DFT results

Within r²SCAN+rVV10 + SOC, intralayer Ni interstitial in free-standing monolayer 1T-SnS2 (remark: the same atoms are lower as another defect; a charge between them is left out, and may be lower; such values missed their lab check) is found to have a transition level above valence band (+2/0) of 0.38 eV.

Within r²SCAN with HSE06 band edges, a Mo-for-Ga substitution in luzonite Ga0.75Al0.25As (ordered alloy) (remark: less sure for a partly filled d or f shell) is found to have a transition level above valence band (+1/0) of 0.92 eV, a transition level below conduction band (+1/0) of 0.76 eV, a transition level above valence band (0/-1) of 1.44 eV and a transition level below conduction band (0/-1) of 0.23 eV.

A P–vacancy defect pair (P_{N}–V_{N}) in alpha-gallium nitride (total magnetic moment 0 μB for q = +3 and 1 μB for q = +2) was studied in HISS (remark: one charge is never the lowest (negative U); this method missed its lab check), where its transition level above valence band (+3/+2) equals 0.95 eV and its transition level below conduction band (+3/+2) equals 3.11 eV.

Within hybrid DFT (HSE06), C on As's site in Al2SbAs in P-4m2 (an ordered alloy) (remark: spin-orbit coupling matters here, and is left out; may be too deep; not checked against measurements) is found to have a transition level above valence band (0/-1) of 0.08 eV and a transition level below conduction band (0/-1) of 1.26 eV.

A C-for-O substitution in monoclinic zirconia in #14 (oxygen site having 4 zirconium neighbours, mean distance 2.21 Å, excess of spin-up over spin-down worth 1 μB at charge +1 and 0 μB at charge 0, charge +1 relaxed to a metastable form) was studied in DFT (r2SCAN) (remark: one charge is never the lowest (negative U); this method missed its lab check), where its transition level above valence band (+1/0) equals 2.12 eV and its transition level below conduction band (+1/0) equals 2.03 eV.

A vanadium-for-Sn substitution in romarchite (tin monoxide) was studied in hybrid DFT (HSE06) (remark: an unsure finite-size correction; less sure for a partly filled d or f shell; a charge may not be stable; this method missed its lab check), where its transition level above valence band (+1/0) equals 0.01 eV and its transition level below conduction band (+1/0) equals 0.32 eV.

Within DD-r²SCAN, a C-for-O substitution in hexagonal lanthanum oxide in #164 (spin-polarized, total moment 0 μB at charge state +6 and 1 μB at charge state +5, not the lowest-energy structure but a metastable one at charge state +6) (remark: one charge is never the lowest (negative U); an unsure charge correction) is found to have a transition level above valence band (+6/+5) of 3.21 eV and a transition level below conduction band (+6/+5) of 2.82 eV.

Within r²SCAN+rVV10 with HSE06 band edges, an Ag-for-Hf substitution in 1T-hafnium disulfide (remark: less sure for a partly filled d or f shell) is found to have a transition level above valence band (+1/0) of 0.14 eV, a transition level below conduction band (+1/0) of 1.72 eV, a transition level above valence band (0/-1) of 0.45 eV and a transition level below conduction band (0/-1) of 1.40 eV.